DFT results

| formula | symmetry | method | E_form [eV/atom] |
|---|---|---|---|
| Ag2PtSr5 | C2/c | r2SCAN | -0.39 |
| AuSn3Sr2 | Cm | r2SCAN | -0.62 |
| Mn8Nb3Ru | P3m1 | r2SCAN | -0.04 |
| Tl3Ho2ScSe6 | C2/m | r2SCAN+rVV10 | -1.55 |
| K2SCl4 | I4/mmm | r2SCAN+rVV10 | -1.40 |
| Co3Pt | Pmmn | r2SCAN | -0.10 |
| Cs2F4OSe | Cmcm | r2SCAN | -2.29 |
| Al5CuNi4 | P4/mmm | r2SCAN | -0.59 |
| LaCuZn | P-62m | r2SCAN | -0.26 |
| NdAuGe | P63mc | r2SCAN | -0.93 |
| Fe3Ga2Mn | C2/c | r2SCAN | -0.09 |
| C10H11BrClNO3 | P2_1 | r2SCAN+rVV10 | -0.26 |
| Fe15Ge | Cmmm | r2SCAN | -0.03 |
| Bi4PtRh | P2_1/c | r2SCAN+rVV10 | -0.20 |
| LaVO3 | Imma | r2SCAN+U | -3.26 |
| Cl6CrPbTl2 | P-1 | r2SCAN+U+rVV10 | -1.26 |